{"compound": "diamond cubic Si", "space_group": "Fd-3m", "system": "Ga on Si's site next to interstitial Fe, net spin 4 μB at charge +1 and 3 μB at charge 0", "method": "DFT-HSE06", "remark": "such values missed their lab check", "emission FWHM at 0 K for electron capture in charge state +1 [eV]": 0.10}
{"compound": "monoclinic zirconium oxide", "system": "Cl incorporated on the O sublattice (Cl(O)), on the O site with 3 Zr neighbours at a mean 2.09 Å, net spin 1 μB at charge 0 and 0 μB at charge -1", "method": "DFT-r2SCAN", "remark": "one charge would lose its carrier to a band; the host also self-traps holes; such values missed their lab check", "emission FWHM at 0 K for hole capture in charge state -1 [eV]": 0.40}